First-principles data

## CoBe4 in P-3m1
r²SCAN results
calculated energy gap: 0.00 eV

## HfTaAlC in No. 187
r²SCAN results
mean atomic volume: 15.2 Å^3/atom

## Cr2AlC MAX phase
r²SCAN results
mean atomic volume: 11.3 Å^3/atom

## SnCl3F in No. 176
r²SCAN results
electric field gradient Vzz at the Cl site: 26.23 10²¹ V/m²
chlorine quadrupole asymmetry parameter: 0.08
ν_NQR(³⁵Cl): 25.94 MHz
CQ(³⁵Cl): 51.82 MHz

## Li2IrSi in No. 216
GGA-PBEsol results
calculated energy gap: 0.00 eV

## (HF)(NOF3) in P21
the Bethe-Salpeter equation for an X-ray absorption spectrum (on r2SCAN's bands) results
N K-edge XANES first-peak cross section (BSE): 17.445 Mb

## α-GeTe
vdW-DF3-opt2 results
calculated minimum vertical gap between the valence and conduction bands: 0.70 eV

## AgRhS2 in No. 12
r²SCAN results
mean atomic volume: 18.6 Å^3/atom